{"compound": "Ni5La2B4", "space_group": "No. 12", "method": "r2SCAN", "net magnetization [Bohr magnetons per atom]": 0.0}
{"compound": "Cu4Mg8Ca", "space_group": "No. 139", "method": "r2SCAN", "net magnetization [Bohr magnetons per atom]": 0.0}
{"compound": "BeZn2O3", "space_group": "No. 36", "method": "r2SCANh", "net magnetization [Bohr magnetons per atom]": 0.0}
{"compound": "Nb7B4C4", "space_group": "No. 71", "method": "r2SCAN", "net magnetization [Bohr magnetons per atom]": 0.0}
{"compound": "thorium oxytelluride", "space_group": "No. 129", "method": "HSE06", "net magnetization [Bohr magnetons per atom]": 0.0}
{"compound": "Tl3CdCa4", "space_group": "No. 139", "method": "r2SCAN", "net magnetization [Bohr magnetons per atom]": 0.0}
{"compound": "In5RhY", "space_group": "No. 123", "method": "r2SCAN", "net magnetization [Bohr magnetons per atom]": 0.0}
{"compound": "VCuO3", "space_group": "No. 15", "method": "HSE06", "net magnetization [Bohr magnetons per atom]": 0.0}
{"compound": "ZrPbO4", "space_group": "No. 113", "method": "r2SCAN+rVV10", "net magnetization [Bohr magnetons per atom]": 0.0}
{"compound": "CoBa3O5", "space_group": "No. 130", "method": "r2SCAN", "net magnetization [Bohr magnetons per atom]": 0.0}
{"compound": "Rh2TcTi3", "space_group": "No. 123", "method": "r2SCAN", "net magnetization [Bohr magnetons per atom]": 0.0}
{"compound": "half-Heusler NiGdSb", "method": "r2SCAN", "net magnetization [Bohr magnetons per atom]": 0.0}
{"compound": "GaNi3Mn", "space_group": "No. 15", "method": "r2SCAN", "net magnetization [Bohr magnetons per atom]": 0.0}
{"compound": "PdNiLa3", "space_group": "No. 12", "method": "r2SCAN+rVV10", "remark": "the magnetic order is undecided", "net magnetization [Bohr magnetons per atom]": 0.1}
{"compound": "Hf3TiIn2C2", "space_group": "P3m1", "method": "r2SCAN", "net magnetization [Bohr magnetons per atom]": 0.0}
{"compound": "Pd3Rb2S4", "space_group": "No. 70", "method": "r2SCAN+rVV10", "net magnetization [Bohr magnetons per atom]": 0.0}
{"compound": "BGGS", "space_group": "No. 1", "method": "r2SCAN", "net magnetization [Bohr magnetons per atom]": 0.0}
{"compound": "Cu3BiSe4", "space_group": "No. 160", "method": "HSE06", "net magnetization [Bohr magnetons per atom]": 0.0}
{"compound": "BaCaTi2O6", "space_group": "Amm2", "method": "r2SCAN", "net magnetization [Bohr magnetons per atom]": 0.0}
{"compound": "Al3FeSc4", "space_group": "No. 123", "method": "r2SCAN", "remark": "the magnetic order is undecided", "net magnetization [Bohr magnetons per atom]": 0.1}
{"compound": "Sn2BeMgP4", "space_group": "No. 82", "method": "r2SCAN", "net magnetization [Bohr magnetons per atom]": 0.0}
{"compound": "Zr2Ni3", "space_group": "Fdd2", "method": "r2SCAN", "net magnetization [Bohr magnetons per atom]": 0.0}
{"compound": "LaCa4Te5", "space_group": "No. 87", "method": "r2SCAN+rVV10", "net magnetization [Bohr magnetons per atom]": 0.0}
{"compound": "AgLaCa2F8", "space_group": "No. 123", "method": "r2SCAN", "net magnetization [Bohr magnetons per atom]": 0.0}